DFT results

Crystal, Symmetry, System, Functional, Remark, Result
Sc4AsTe3(100) slab, "I4/mmm, tetragonal", film 14.2 angstroms in thickness, r²SCAN, -, surface energy per unit area 0.41 J/m^2
BaRu2O6, Pbam, "(100) surface, 12.0 Å film", r²SCAN, -, density of electronic states g(E) within roughly 0.2 eV on either side of the Fermi level 0.554 states/eV per atom
CaZn2Al2, -, "(100) film, about 8 Å thick, with Ge for the outermost Al", LDA, doubtful, density of electronic states g(E) within roughly 0.2 eV on either side of the Fermi level 0.339 states/eV per atom
ordered Ge0.375Si0.625, "I-42m, tetragonal", "neutral silicon-site vacancy (next to 3 Ge and 1 Si), 64-site supercell", DSH, -, maximum spin magnetic moment on a single atom 0.182 Bohr magnetons
Hf4N5, I4/m, "B substituting for N (4-fold site), 1 in 20", vdW-DF, doubtful: it includes the strain energy of another functional's geometry, substitution energy E_sub 4.15 eV
BiTl2AsTe4, "P2/m, monoclinic", "neutral interstitial oxygen atom, relative to the pure elements, supercell of 32 atoms", r²SCAN, doubtful: the cell's symmetry or starting geometry may have kept it from a lower structure, E_form 0.14 eV
Zn6Hg4Cd2Te3Se9, "Fmm2, orthorhombic", -, r²SCAN, -, crystal density 6.366 g/cm³; average nearest-neighbour interatomic distance 2.559 angstrom; lattice parameter a 8.474 angstrom; unit-cell parameter b 8.487 angstrom; lattice parameter c 36.46 angstrom; average bond length from Se to its 4 closest atoms 2.579 angstrom
BiAlO4(100) slab, "Cmmm, orthorhombic", film 9.7 angstroms in thickness, r2SCAN+D3(BJ)-ATM, -, surface energy per unit area 1.92 J/m^2
Ga3Co2V(110) slab, "P4/mmm, tetragonal", film 7.9 angstroms in thickness, LDA, doubtful: it includes the strain energy of another functional's geometry, surface energy per unit area 1.91 J/m^2
Ag3Cs3P2, "R-3m, rhombohedral", -, PBEsol, -, heat of formation -0.33 eV atom⁻¹
Ba2PtSi, Amm2, "Al substituting for Si, 1 in 8", r²SCAN, -, lattice parameter a 4.524 angstrom; unit-cell parameter b 5.128 angstrom; lattice parameter c 10.92 angstrom; average distance from the dopant site to its 2 nearest neighbors 2.477 angstrom; ΔV_atom/V_atom 0.857 %
Ga3ZnAg4Ca2, "P-4m2, tetragonal", "neutral calcium-site vacancy, 30-site supercell", r²SCAN, -, density of electronic states g(E) within roughly 0.4 eV on either side of the Fermi level 0.440 states/eV per atom
Eu3Bi2S4F4, I4/mmm, -, rVV10, -, mean atomic volume 20.9 A^3/atom
In3Bi3TeSe5, Cm, -, MACE-MPA-0 (machine-learned potential), -, mean atomic volume 31.5 A^3/atom
HfSnPt2Se8, C2/m, "neutral Se vacancy (site 1 of 4), 24-atom cell", rVV10, -, density of electronic states g(E) within roughly 0.4 eV on either side of the Fermi level 0.351 states/eV per atom
Sc2Te3(0001) slab, "R-3c, rhombohedral", film 6.6 angstroms in thickness, optPBE-vdW, doubtful: it includes the strain energy of another functional's geometry, surface energy per unit area 0.78 J/m^2